* α-cristobalite SiO₂(101) with a single-silanol density of 4.9 nm⁻², reaction Zn-O-H* + TiCl4 → Zn-O-TiCl3* + HCl (next cycle's ligand exchange; following O-H* + ZnMe2 → O-ZnMe* + CH4 and then O-ZnMe* + H2O → O-Zn(OH)* + CH4; the grafted Zn is bonded to one O and one OH of the surface), in-plane supercell area of 1.63 nm²: r2SCAN+rVV10 (remark: other bonds change too; so low a frequency is only rough) lower limit on ν_i of the TS imaginary mode 54 1/cm